First-principles data

HSE06 ΔSCF on r2SCAN+rVV10 geometries gives a surface C atom (bonded to 3 H, and to C of the adsorbate; 1.6 Å above the adsorbate-free surface's top heavy atom) beside reacted CO2 (turned into C2H3O2 (with CH3 from the slab, on Si)) on (101) surface of α-cristobalite SiO$_{2}$ with Si-CH$_{3}$ groups at a coverage of 4.9 nm⁻² (coverage = 0.61/nm2) (remark: its lab check passed, but had no case like this; other products may be lower) a C 1s binding energy (referenced to the vacuum level of the adsorbate-free surface, calibrated to one measured line) of 290.62 eV.